Simulation summary

HfZrO4 (Pc), S on O's site, polar orthorhombic phase, Hf and Zr in alternate (001) planes, charge +1, spin 1/2, on the O site with 2 Hf and 1 Zr at a mean 2.11 Å, about C1 symmetry, nucleus: O with 2 Hf at 2.07 to 2.20 Å and 1 Zr at 2.17 Å, 2.6 Å from the atom with the most spin; r²SCAN on HSE06 geometries (remark: this charge is never the stable one; the sign means little, as η is near 1); quadrupole coupling eQVzz/h of ¹⁷O: -1.02 MHz
monoclinic HfO2 (P21/c), Ca on Hf's site next to Sn on Hf's site, charge -1, spin 1/2, about C1 symmetry, nucleus: O with 1 Sn at 2.00 Å, 1 Hf at 2.09 Å, 1 O at 2.16 Å and 1 Ca at 2.44 Å, with the most spin; DD-PBE0 on HSE06 geometries (remark: this charge is never the stable one; the sign means little, as η is near 1); quadrupole coupling eQVzz/h of ¹⁷O: 7.48 MHz
corundum (Al₂O₃), substitutional N impurity at the O site neighboring Cu in an interstitial position, charge +3, spin 3/2, about C1 symmetry, nucleus: O with 4 Al at 1.90 to 2.13 Å and 1 Cu at 1.92 Å, 2.74 Å from the atom with the most spin, mean of 2 alike; DD-PBE0 on HSE06 geometries (remark: the sign means little, as η is near 1); quadrupole coupling eQVzz/h of ¹⁷O: -2.98 MHz
beta-Ga₂O₃ (No. 12), substitutional S impurity at the O site neighboring a vacant Ga site, charge 0, spin 1/2, on the Ga site with 4 O at a mean 1.84 Å and the O site with 3 Ga at a mean 1.87 Å, about C1 symmetry, nucleus: O with 3 Ga at 1.92 to 1.98 Å, 2.4 Å from the atom with the most spin; HSE (remark: a lower, rearranged state exists; the sign means little, as η is near 1); quadrupole coupling eQVzz/h of ¹⁷O: -1.21 MHz; field-gradient asymmetry η: 0.98
monoclinic ZrO₂, substitutional Ga impurity at the Zr site, charge +2, spin 3/2, about C1 symmetry, nucleus: O with 3 Zr at 2.06 to 2.14 Å, 4.72 Å from the atom with the most spin; r²SCAN on HSE06 geometries (remark: a lower, rearranged state exists); quadrupole coupling eQVzz/h of ¹⁷O: -0.83 MHz; net spin on the atom (in its Voronoi cell): 0.082 electrons
bixbyite Y₂O₃, substitutional Ca impurity at the Y site neighboring a substitutional Hf impurity at the Y site, charge +1, spin 1/2, on the Y site with 6 O at a mean 2.28 Å and the Y site with 6 O at a mean 2.28 Å, about C1 symmetry, nucleus: O with 4 Y at 2.25 to 2.33 Å, 2.85 Å from the atom with the most spin; HSE (remark: the sign means little, as η is near 1); quadrupole coupling eQVzz/h of ¹⁷O: 0.87 MHz; field-gradient asymmetry η: 0.90